Calculated properties

Within TASK, In2GaPSb2 (space group P3m1) (remark: doubtful: so small a gap may close between the k-points) is found to have a calculated energy gap of 0.1 eV.
The (100) surface plane of HfNb4N5 (space group I4/m) (7.0 Å thick layer) was studied in HISS, where its calculated energy gap equals 0.0 eV.
The (11-20) surface plane of TbGa2 (space group P6/mmm) (8.4 Å thick layer) was studied in PBEsol+U+SOC, where its calculated energy gap equals 0.0 eV.
Ni6InGaN (space group F-43m) was studied in WC, where its calculated energy gap equals 0.0 eV.